DFT results

Formula	Case	Theory	Remark	C_Q(¹⁷O) [MHz]
amorphous InGaZnO<sub>4</sub> with a low mass density of 5.24 g cm⁻³	O atom (bonded to 2 In and 1 Zn at 1.94 to 2.19 Å), quenched sample no. 8, free of defects	r²SCAN with semicore states	such values missed their lab check; a learned potential made the glass	5.28